Simulation summary

In3PO4 [P63] | r2SCAN | average Bader charge of In: 0.78 e | average Bader charge of P: 3.84 e | average Bader charge of O: -1.55 e
SrMg3 [Fm-3m] | r2SCAN | average Bader charge of Sr: 1.09 e | average Bader charge of Mg: -0.36 e